Simulation summary

With RPBE//rev-vdW-DF2, we obtain for SiH₄ on CoSi(100) with mixed Co/Si termination and a Me-amd precoverage of 3.2 per nm² (1.56 nm² cell, Me-amd: N,N'-dimethylacetamidinate) (remark: the same calculation in rev-vdW-DF2 missed its lab check on clean surfaces; it may split as it lands; the layer has a lower arrangement that the search missed) an adsorption energy (negative if bound) of 0.25 eV. With rev-vdW-DF2, we obtain for N₂O on Mo(110) with 1.7 preadsorbed C₆H₆ per nm² (supercell area of 1.75 nm²) (remark: this method missed its lab check on clean surfaces; an adsorbed state may be short-lived; it may split as it lands) an adsorption energy (negative if bound) of -3.01 eV. With RPBE//rev-vdW-DF2, we obtain for Co(acac)3 adsorbed on Si-terminated CoSi2(111) precovered with 4.0 Si per nm² (1.49 nm² cell, acac: acetylacetonate) (remark: the same calculation in rev-vdW-DF2 missed its lab check on clean surfaces) an adsorption energy (negative if bound) of 0.53 eV and a change in adsorption energy from the clean surface (positive if weaker) of -1.01 eV. Calculations on TiF₄ adsorbed on the Cl-precovered Si-terminated C54-TiSi₂(111) surface (10.3 Cl/nm²) (supercell area of 1.36 nm²) with RPBE//rev-vdW-DF2 (remark: the same calculation in rev-vdW-DF2 missed its lab check on clean surfaces; the surface itself rearranges; the layer rearranges into a lower form than its reference; may include a further rebuilding of the surface) yield an adsorption energy (negative if bound) of 0.22 eV and a change in adsorption energy from the clean surface (positive if weaker) of 0.13 eV. With optB88-vdW//rev-vdW-DF2, we obtain for HCOOH on Ru(0001) with 5.9 preadsorbed Cl atoms per nm² (supercell area of 1.02 nm²) (remark: the same calculation in rev-vdW-DF2 missed its lab check on clean surfaces) an adsorption energy (negative if bound) of -0.94 eV and a change in adsorption energy from the clean surface (positive if weaker) of -0.08 eV. With RPBE-D3//r²SCAN+rVV10, we obtain for adsorbed HBr on α-quartz SiO₂(0001) carrying 9.7 F per square nanometre (associative (non-dissociative) adsorption at 0.70 nm⁻²) (remark: not checked against measurements) an adsorption energy (negative if bound) of -0.16 eV. Calculations on HBr on a bare zinc-blende-phase ZnS(110) slab (associative (non-dissociative) adsorption at 0.82 nm⁻²) with ωB97M-V//r²SCAN+rVV10 (remark: the same calculation in r2SCAN+rVV10 missed its lab check; at best metastable, as a reacted form is lower in r2SCAN+rVV10) yield an adsorption energy (negative if bound) of -0.43 eV. Calculations on atomic I adsorbed on Ni/Si-terminated NiSi(111) precovered with 1.9 acac per nm² (1.54 nm² cell, acac: acetylacetonate) with optB88-vdW//rev-vdW-DF2 (remark: the same calculation in rev-vdW-DF2 missed its lab check on clean surfaces) yield an adsorption energy (negative if bound) of -2.80 eV. Calculations on CO on β-Si₃N₄(0001) (6.0 Cl/nm², 6.0 NH/nm²) (associative (non-dissociative) adsorption at 0.67 nm⁻²) with HSE06-D3//r²SCAN+rVV10 (remark: not checked against measurements) yield an adsorption energy (negative if bound) of -0.12 eV. With r²SCAN+rVV10, we obtain for SiHMe3 adsorbed on bare In0.5Ga0.5As(110) (associative (non-dissociative) adsorption at 0.69 nm⁻²) (remark: this method missed its lab check; the alloy is an ordered stand-in) an adsorption energy (negative if bound) of -0.68 eV. With HSE06-D3//r²SCAN+rVV10, we obtain for EtOH adsorbed on hydroxylated tetragonal SrTiO3(001), SrO-ended, with 3.3 OH that bridge two Sr and 3.3 lattice OH per nm² (associative (non-dissociative) adsorption at 0.83 nm⁻²) (remark: not checked against measurements; the real surface's reconstruction is left out; the surface is metastable, as it has a lower form; at best metastable, as a reacted form is lower in r2SCAN+rVV10) an adsorption energy (negative if bound) of -1.11 eV. Calculations on Si₂Cl₆ on the CO-modified Mo₃Si(110) slab (silicon termination, initial CO surface density 3.0 per nm²) (supercell area of 1.35 nm²) with RPBE//rev-vdW-DF2 (remark: the same calculation in rev-vdW-DF2 missed its lab check on clean surfaces) yield an adsorption energy (negative if bound) of 0.44 eV. Calculations on AlH2(MeCp) adsorbed on Al-terminated D023-ZrAl3(110) with rev-vdW-DF2 (remark: this method missed its lab check) yield an adsorption energy (negative if bound) of -2.60 eV and a formation energy (against Al(s), CH4(g) and H2(g)) of 4.49 eV. With optB88-vdW//rev-vdW-DF2, we obtain for IrCl3 adsorbed on Si-terminated IrSi(011) (axes b < a < c) precovered with 3.8 N(CH3)2 per nm² (1.57 nm² cell) (remark: the same calculation in rev-vdW-DF2 missed its lab check on clean surfaces; the layer rearranges into a higher form than its reference, and a lower one may exist; an adsorbed state may be short-lived; it may split as it lands) an adsorption energy (negative if bound) of -4.22 eV. Calculations on AlI₃ on Al/Cu-terminated θ-CuAl₂(101) with RPBE//rev-vdW-DF2 (remark: the same calculation in rev-vdW-DF2 missed its lab check) yield an adsorption energy (negative if bound) of -0.91 eV and a formation energy (against Al(s), HI(g) and H2(g)) of -3.59 eV. With RPBE-D3//r²SCAN+rVV10, we obtain for SiH2(NHtBu)2 adsorbed on Si(110), with one H on each top Si atom (associative (non-dissociative) adsorption at 0.60 nm⁻²) (remark: not checked against measurements) an adsorption energy (negative if bound) of -0.50 eV.